Simulation summary

GGA-PBEsol run on amorphous SiO2 with 4.1 OH per nm², band of the Si-O stretch of OH bonded to Si (mixed with the bend of OH bonded to Si; motion of the slab's own bonds; the higher in wavenumber of 2 such; one mode per cell) at the reacting site before the step O-H* + SiMe2(NMe2)2 → O-SiMe(NMe2)2* + CH4, 1.5 nm² cell (remark: such values missed their lab check in r2SCAN+rVV10; one small patch, and a learned potential made the glass) finished: harmonic frequency = 1057 cm-1